Simulation summary

When the Mg–Zr complex (Mg_Hf–Zr_Hf) in monoclinic HfO₂ (space group P2₁/c) (charge -1, spin 1/2, about C1 symmetry, nucleus: O with 3 Hf at 2.03 to 2.16 Å, 2.82 Å from the atom with the most spin) is calculated with PBEsol on HSE06 geometries (remark: this charge is never the stable one), the isotropic part of the ¹⁷O hyperfine tensor is -4.20 MHz, the axial component of the ¹⁷O hyperfine tensor, (A∥ − A_iso)/2 is -9.64 MHz, the ¹⁷O CQ is -1.08 MHz and the integrated spin magnetization in the atom's Voronoi volume is 0.060 electrons.
We ran r2SCAN on HSE06 geometries on the H–H complex (Hᵢ–Hᵢ) in θ-Al₂O₃ (space group C2/m) (charge +1, spin 1/2, about C1 symmetry, nucleus: O with 3 Al at 1.78 to 1.92 Å, 2.19 Å from the atom with the most spin) (remark: this charge is never the stable one; in a test radical the isotropic part was over 25% off the all-electron value) and found that its isotropic part of the ¹⁷O hyperfine tensor is -41.0 MHz and its axial component of the ¹⁷O hyperfine tensor, (A∥ − A_iso)/2 is -7.47 MHz.
When Al on Zr's site next to Ge on Zr's site in monoclinic ZrO2 (space group P21/c) (charge 0, spin 1/2, about C1 symmetry, nucleus: O with 1 Ge at 1.80 Å and 2 Zr at 2.26 to 2.32 Å, 2.45 Å from the atom with the most spin) is calculated with DD-PBE0 on HSE06 geometries (remark: a lower, rearranged state exists), the isotropic part of the ¹⁷O hyperfine tensor is -27.1 MHz, the axial component of the ¹⁷O hyperfine tensor, (A∥ − A_iso)/2 is -21.1 MHz, the ¹⁷O CQ is -6.16 MHz and the integrated spin magnetization in the atom's Voronoi volume is 0.119 electrons.
We ran HSE06 on the Mg–Ta complex (Mg_Hf–Ta_Hf) in ordered Hf₀.₅Zr₀.₅O₂ (space group Pc) (polar orthorhombic phase, Hf and Zr in alternate (001) planes, charge -2, spin 1/2, about C1 symmetry, nucleus: O with 1 Ta at 2.12 Å, 2 Zr at 2.15 to 2.23 Å and 1 Hf at 2.25 Å, 2.12 Å from the atom with the most spin) and found that its isotropic part of the ¹⁷O hyperfine tensor is 1.28 MHz, its axial component of the ¹⁷O hyperfine tensor, (A∥ − A_iso)/2 is -3.50 MHz, its ¹⁷O CQ is 0.87 MHz, its ηQ is 0.82, its integrated spin magnetization in the atom's Voronoi volume is 0.040 electrons and its p-projected spin magnetization within the atom's PAW sphere is 0.006 electrons.